{"formula": "OH/H-terminated Ge(100)-(2×1), one of each per dimer, with all OH groups on the same side of the dimer row", "case": "reaction O-H* + GaMe3 → O-GaMe2* + CH4 (first ligand exchange), 1.28 nm² cell", "xc": "transition-state theory on ωB97M-V//r2SCAN+rVV10", "remark": "r2SCAN+rVV10 missed its lab check on barriers", "log10 of the rate of crossing the barrier in s⁻¹ (from the gas at 1 Torr, per free site, 200 °C)": -1.2, "log10 of the rate of crossing the barrier in s⁻¹ (from the gas at 1 Torr, per free site, 300 °C)": -1.0, "log10 of the rate of crossing the barrier in s⁻¹ (from the gas at 1 Torr, per free site, 400 °C)": -0.9, "log10 of the rate constant of crossing the barrier in s⁻¹ (from the adsorbed state, 100 °C)": -2.2, "log10 of the rate constant of crossing the barrier in s⁻¹ (from the adsorbed state, 200 °C)": 1.0, "log10 of the rate constant of crossing the barrier in s⁻¹ (from the adsorbed state, 300 °C)": 3.1}
{"formula": "α-cristobalite SiO₂(101) surface with a single-silanol density of 4.9 nm⁻²", "case": "reaction O-SiMe3* + NH2 → O-SiMe2(CH2)* + NH3 (hydrogen abstraction by a radical; following O-H* + SiMe3(NMe2) → O-SiMe3* + HNMe2; the grafted Si is bonded to one O of the surface), 1.63 nm² cell", "xc": "transition-state theory on HSE06-D3(BJ)//r2SCAN+rVV10", "remark": "not checked against measurements; depends on whether the radical takes a hydrogen bond", "log10 of the rate of crossing the barrier in s⁻¹ (from the gas at 1 Torr, per free site, 100 °C)": 0.4, "log10 of the rate of crossing the barrier in s⁻¹ (from the gas at 1 Torr, per free site, 200 °C)": 1.0, "log10 of the rate of crossing the barrier in s⁻¹ (from the gas at 1 Torr, per free site, 300 °C)": 1.4, "log10 of the rate of crossing the barrier in s⁻¹ (from the gas at 1 Torr, per free site, 400 °C)": 1.7, "log10 of the rate constant of crossing the barrier in s⁻¹ (from the adsorbed state, 100 °C)": 5.5, "log10 of the rate constant of crossing the barrier in s⁻¹ (from the adsorbed state, 200 °C)": 7.1}
{"formula": "(100)-oriented Si₀.₅Ge₀.₅ with a 2×1 surface whose dimer atoms each carry one Cl", "case": "etch step (*Ge)(*Si)(*SiCl)GeCl + HCl(g) → (*Si)(*SiCl)GeCl2 + *GeH (HCl breaking the Ge-Ge back bond), at the Ge that starts bonded to Cl at 2.16, Si at 2.40, Si at 2.47 and Ge at 2.44 Å, whose 2.44 Å bond breaks, 1.22 nm² cell", "xc": "transition-state theory on r2SCAN+rVV10", "remark": "this method missed its lab check on barriers; a lower path may exist; one random arrangement of the alloy", "log10 of the rate of crossing the barrier in s⁻¹ (from the gas at 1 Torr, per free site, 25 °C)": -25.3, "log10 of the rate of crossing the barrier in s⁻¹ (from the gas at 1 Torr, per free site, 250 °C)": -13.3, "log10 of the rate of crossing the barrier in s⁻¹ (from the gas at 1 Torr, per free site, 600 °C)": -6.8, "log10 of the rate constant of crossing the barrier in s⁻¹ (from the adsorbed state, 25 °C)": -19.0, "log10 of the rate constant of crossing the barrier in s⁻¹ (from the adsorbed state, 250 °C)": -6.1}
{"formula": "hydrogen-covered GaN(0001)", "case": "reaction AlCl3(g) + H* → AlCl2* + HCl(g) (exchange with a surface group; the molecule's Cl atom bonds to the surface group's H atom, and the rest of the molecule stays on the surface) at a surface Ga atom, H on three top atoms in four, 1.05 nm² cell", "xc": "transition-state theory on HSE06-D3(BJ)//r2SCAN+rVV10", "remark": "not checked against measurements; the products lie above the transition state", "log10 of the rate of crossing the barrier in s⁻¹ (from the gas at 1 Torr, per free site, 1100 °C)": 4.2, "log10 of the rate constant of crossing the barrier in s⁻¹ (from an intermediate, 700 °C)": 6.3, "log10 of the rate constant of crossing the barrier in s⁻¹ (from an intermediate, 900 °C)": 7.5, "log10 of the rate constant of crossing the barrier in s⁻¹ (from an intermediate, 1100 °C)": 8.3}